Simulation summary

InGaZnO4 (amorphous, low density, 5.24 g/cm³), O atom (bonded to 2 Ga and 1 Zn; 2.90 Å from the defect) at an O vacancy holding two H (charge 0; as two H on metals; the missing O was bonded to 2 Ga and 1 Zn; nearest metals Zn at 1.7 Å, Ga at 2.0 Å, Ga at 2.7 Å, Zn at 2.8 Å and Zn at 3.5 Å) / r2SCAN (remark: not checked against measurements; a learned potential made the glass; includes a lasting rearrangement of the glass; with the core hole its sign may differ) / initial-state O 1s binding energy relative to the average for oxygen in the defect-free film -0.06 eV / initial-state chemical shift of the O 1s XPS binding energy from the same atom's defect-free value -0.05 eV